beta-gallia, pair made of an oxygen interstitial and an oxygen interstitial (O_i–O_i), defect charge -1, electron spin 1/2, point symmetry close to C_i / PBEsol on HSE06 geometries (remark: this charge is never the stable one) / net spin on all the Ga atoms: 0.00 electrons / net spin on all the O atoms: 1.00 electrons
InGaZnO4 (P2/m), S on O's site, Ga and Zn ordered in rows, charge +1, spin 1/2, on the O site with 2 Ga and 2 Zn at a mean 2.03 Å, about Cs symmetry / HSE06 (remark: this charge is never the stable one) / net spin on all the Ga atoms: -0.01 electrons / net spin on all the In atoms: 0.00 electrons / net spin on all the O atoms: 0.40 electrons / net spin on all the S atoms: 0.57 electrons / net spin on all the Zn atoms: 0.05 electrons
wurtzite gallium(III) nitride (P63mc, hexagonal), nitrogen-site antimony (Sb_N), spin-1/2 center with charge +1 and roughly C1 symmetry / HSE06 / net spin on all the Ga atoms: 0.18 electrons / net spin on all the N atoms: 0.43 electrons / net spin on all the Sb atoms: 0.39 electrons